First-principles data

| Crystal | Case | Method | Remark | Result |
|---|---|---|---|---|
| hydroxylated α-Al2O3(0001), with 15.3 bridging OH per nm² | Cl atom (in Cl3Ta; bonded to Ta; accepting an H bond from O; one of 2 alike) of the adsorbed product of the step O-H* + O-TaCl4* → (O)2TaCl3* + HCl (earlier: TaCl5 binds at O-H and loses Cl as HCl), coverage 0.73 per nm² | r2SCAN+rVV10 | the product may have lower forms | bond distance R(Cl–Ta) 2.41 Å; H···A contact length of the accepted hydrogen bond (D = O) 2.32 Å; vertical distance above the highest heavy atom of the adsorbate-free surface 2.7 Å |
| clean Al(111) | Cl atom (in Cl4Ta; bonded to Ta, and to Al of the surface; one of 2 alike) of the adsorbed product of the step TaCl5 → TaCl4* + Cl*, coverage 0.91 per nm² | r2SCAN+rVV10 | the product may have lower forms | bond distance R(Cl–Ta) 2.48 Å; chlorine–aluminum bond distance to the surface 2.37 Å; vertical distance above the highest heavy atom of the adsorbate-free surface 2.6 Å |